DFT results

| formula | symmetry | system | method | remark | result | experimental value |
|---|---|---|---|---|---|---|
| CdMg2O3 (10-10) surface | P-3m1, no. 164 | 10.6 Å thin film | LDA | - | average nearest-neighbour interatomic distance 2.012 Å; film thickness (nucleus to nucleus) 9.498 Å; minimum interatomic distance 1.877 Å | - |
| CdO6Si2Zn | Cm, no. 8 | - | GGA-PBEsol | doubtful | directionally averaged hole effective mass (harmonic mean) 0.878 m0 | - |
| Bi2NbVO8 | I-4m2 | - | GGA-PBEsol | - | directionally averaged hole effective mass (harmonic mean) 0.690 m0; shear modulus (VRH average) 34.15 GPa; VRH-averaged elastic modulus E 93.72 GPa; max. Γ phonon freq. (computed cell) 870.1 cm⁻¹; energy relative to the composition-weighted average of BiVO4 and BiNbO4 in their I41/amd forms 1.987 meV/atom; Poisson's ratio (Voigt–Reuss–Hill average) 0.372 | - |
| RhIrO4 | Pmn21 | - | MACE-MPA-0 (machine-learned potential) | - | ΔEf -0.9 eV atom⁻¹ | - |
| MnP-type PdGe | Pnma | (010) surface, 7.1 Å film | GGA-PBE | doubtful: it includes the strain energy of another functional's geometry | surface energy 1.1 J m-2 | - |
| SnBiSbTe4 | C2/m | - | GGA-PBE | doubtful: it includes the strain energy of another functional's geometry | ΔEf -0.2 eV atom⁻¹ | - |
| Mo3O12W | Im-3m, no. 229 | - | GGA-PBEsol | doubtful: it includes the strain energy of another functional's geometry | energy relative to the composition-weighted average of WO3 and MoO3 in their Pm-3m forms 2.625 meV/atom | - |
| HfTe2 | P-3m1, no. 164 | neutral interstitial hydrogen, 27-site supercell | PBE+D3(BJ) | - | largest displacement of a host atom 0.295 Å | - |
| MgO2Zn | P3m1, no. 156 | - | GGA-PBEsol | - | cell parameter a 3.267 Å; cell length c 5.130 Å | - |
| spinel MgO4Rh2 | Fd-3m, no. 227 | neutral vacancy on the magnesium sublattice, 28-site supercell, all Δμ = 0 relative to the elemental phases | LAK | doubtful: it includes the strain energy of another functional's geometry | formation energy 6.2 eV | - |
| rutile F2Mn | P42/mnm, no. 136 | neutral interstitial lithium, 24-site supercell | B3LYP | doubtful | net magnetic moment of the simulation cell (spin only) 0.000 μB; largest atomic spin magnetic moment 4.547 μB | - |
| W2TiSnS8 | C2/m | - | PET-OMAD-S (machine-learned potential) | - | shear modulus (VRH average) 26.30 GPa; VRH-averaged elastic modulus E 65.42 GPa; max. Γ phonon freq. (computed cell) 364.7 cm⁻¹; Poisson's ratio (Voigt–Reuss–Hill average) 0.244; polycrystalline longitudinal sound velocity 3.746 km s⁻¹; isotropic aggregate VS 2.181 km s⁻¹ | - |
| tiemannite (HgSe) | - | (110) slab, 6.5 Å thin film | LDA | - | E_vac − E_VBM 5.5 eV | HgSe (F-43m): ionisation energy = 5.8 eV (photoelectric threshold) |
| hexagonal CdSe (10-10) surface | - | 18.7 Å thin film | optB88-vdW | - | EA 5.0 eV | CdSe (P63mc): electron affinity = 4.95 eV (approximate value) |
| S3Sb4Se3 | C2/m, no. 12 | - | PBE+D3(BJ) | - | cell volume per atom 25 A^3/atom | - |
| Ba2O6TiZr | Fm-3m, no. 225 | neutral vacancy on the barium sublattice, 40-site supercell | GGA-PBEsol | doubtful: the moment doesn't fit the electron count, so bands are partly filled on this k-mesh | net magnetic moment of the simulation cell (spin only) 0.666 μB; largest atomic spin magnetic moment 0.031 μB | - |